{"formula": "KHI₂", "sg": "C2/m", "xc": "r²SCANh", "formation energy [eV/atom]": -0.83}
{"formula": "CoMoN₃", "sg": "R-3", "xc": "r²SCAN+rVV10", "formation energy [eV/atom]": -0.04}